Simulation summary

* SrCu2GeSe4 (Ama2, no. 40): the study of doping limits (r2SCAN+rVV10, against HSE06's band edges) n-type doping limit below the CBM 0.84 eV, lowest Fermi level attainable by p-type doping, referenced to the VBM 0.01 eV
* ScIn3S6 (R3): the study of doping limits (r2SCAN, against HSE06's band edges) n-type doping limit below the CBM -0.168 eV, lowest Fermi level attainable by p-type doping, referenced to the VBM 0.79 eV
* Al27As26N (P1, no. 1): the study of doping limits (r2SCAN, against HSE06's band edges) n-type doping limit below the CBM -0.35 eV, lowest Fermi level attainable by p-type doping, referenced to the VBM -0.29 eV
* Cu2InGaTe4 (I-4, no. 82): the study of doping limits (r2SCAN, against HSE06's band edges) n-type doping limit below the CBM 0.42 eV, lowest Fermi level attainable by p-type doping, referenced to the VBM -0.30 eV
* Zn2Ti3O8 (P63mc, no. 186): the study of doping limits (r2SCAN, against HSE06's band edges) n-type doping limit below the CBM 0.32 eV, lowest Fermi level attainable by p-type doping, referenced to the VBM 2.24 eV
* Ca3NF3 (Pm-3m, no. 221): the study of doping limits (r2SCAN, against HSE06's band edges) n-type doping limit below the CBM 0.13 eV, lowest Fermi level attainable by p-type doping, referenced to the VBM 0.71 eV, lower of the two doping limits, each measured into the gap from its band edge 0.13 eV
* Sn5O6 (P21/c, no. 14): the study of doping limits (r2SCAN+rVV10, against HSE06's band edges) n-type doping limit below the CBM -0.18 eV, lowest Fermi level attainable by p-type doping, referenced to the VBM 0.02 eV
* Pb4SeCl6 (Cm, no. 8): the study of doping limits (r2SCAN+rVV10, against HSE06's band edges) n-type doping limit below the CBM 1.03 eV, lowest Fermi level attainable by p-type doping, referenced to the VBM 1.35 eV